Calculated properties

| Compound | Space group | Theory | Atomic volume [Å^3/atom] |
|---|---|---|---|
| cubic VMo | Pm3̄m | DFT-r2SCAN | 14.3 |
| CoV2O5 | C2/c | r2SCAN+U | 12.1 |
| triclinic FePb₂Sb | P1̄ | r2SCAN+rVV10 | 27.8 |
| tetragonal SnSi₂O₅ | P4/mnc | r2SCAN+rVV10 | 18.7 |
| ZrMnAs2 | P-3m1 | DFT-r2SCAN | 22.1 |
| Y2CrMnC4 | Pmn21 | DFT-r2SCAN | 12.0 |
| rhombohedral HfTe₂ | R3̄m | rev-vdW-DF2 | 30.6 |
| Al4O5 | C2/c | DFT-r2SCAN | 11.0 |